Calculated properties

formula	symmetry	functional	remark	mixing energy relative to CrGa<sub>4</sub> and CrAl<sub>4</sub> in the Im-3m structure [meV atom⁻¹]
intermetallic CrAlGa<sub>3</sub>	R-3m	SCAN	doubtful: the cell and its end members may not have kept one structure	-1.379